Computed values

With DFT (r2SCAN), we obtain for Ca2ScPd4Ga3 in P-4m2 an absolute value of the nuclear quadrupole coupling constant of scandium of 10.9 MHz and a highest-frequency Sc NQR line of 2.33 MHz. Calculations on HfNa2Si2O7 in #2 with DFT (r2SCAN) yield a hole mass 20° off the ab-plane normal of 2.3 m_0, a hole effective mass m_h* at 10° from [100] of 3.1 m_0 and a hole effective mass at 18° from the b axis of 15 m_0. With r2SCAN+rVV10, we obtain for HgPb2S3 in #12 an average volume per atom of 25.1 A^3/atom. With DFT (r2SCAN), we obtain for Al2Rh5As in #55 a principal EFG component V_zz at the Al site of 2.08 ×10²¹ V/m², an EFG asymmetry parameter η at the Al site of 0.07, an absolute value of the nuclear quadrupole coupling constant of aluminum of 7.36 MHz, a highest-frequency Al NQR line of 2.21 MHz, a principal EFG component V_zz at the As site of 9.31 ×10²¹ V/m² and an EFG asymmetry parameter η at the As site of 0.14. Calculations on NiIr in R-3m with DFT (r2SCAN) yield an average volume per atom of 12.7 A^3/atom. With DFT (r2SCAN), we obtain for AlMg3Ba2Ge4 in #115 a Ba 5d partial density of states at the Fermi level per eV per Ba atom of 0.15, an Al 3p partial density of states at the Fermi level per eV per Al atom of 0.16, a Ge 4s partial density of states at the Fermi level per eV per Ge atom of 0.028 and a Ge 4p partial density of states at the Fermi level per eV per Ge atom of 0.18. With r2SCAN with spin–orbit coupling, we obtain for SnBe2BaCl8 in #148 a spin-orbit-induced spin splitting in the valence band of 0.00 meV, a spin-splitting parameter α of the valence band of 0.00 eV Å, a spin-orbit split-off energy of the conduction band of 0.43 eV, a spin splitting Δ_CB of 0.00 meV and a CB spin-splitting coefficient α of 0.00 eV Å. Calculations on Pr(SO4)Cl in P21/c with DFT (r2SCAN) yield a B_0 of 62 GPa.